At the r²SCAN level, WHo3B7 in Cmcm shows a C11 of 362 GPa, a C12 of 95.5 GPa, a C13 of 87.4 GPa, a C22 of 336 GPa, a C23 of 94.9 GPa and a C33 of 410 GPa.
At the r2SCAN+rVV10 level, CuLaBaTeSeS in Pnma shows an electric field gradient Vzz at Te of 7.97 ×10²¹ V/m², an EFG asymmetry parameter η at the Te site of 0.55, an electric field gradient Vzz at Se of 7.25 ×10²¹ V/m², an EFG asymmetry parameter η at the Se site of 0.43, an electric field gradient Vzz at S of 6.35 ×10²¹ V/m² and an EFG asymmetry parameter η at the S site of 0.25.